DFT results

monoclinic MnInI₃ (C2/m, no. 12); optB88-vdW (remark: not the ground state); direction-averaged hole mass mh (harmonic mean) 0.582 m0; highest spin moment of any atom 4.366 μB
rhombohedral Bi₃Sc₈AsTe₄ (R3̄m, no. 166), neutral antisite Bi on the Te sublattice (site 1 of 2), 32-atom host supercell, chemical potentials taken from the elemental phases; MACE-MPA-0 (machine-learned potential); energy of formation 1.02 eV
orthorhombic ZnSr₂AsSb (Cmc2₁, no. 36); PET-OMat-S+D3(BJ) (machine-learned potential); E_form -0.89 eV/atom
rhombohedral GaCdSbSe(112̄0) (R3m, no. 160), film 10.8 angstroms in thickness; HSE06; calculated lowest direct bandgap 1.702 eV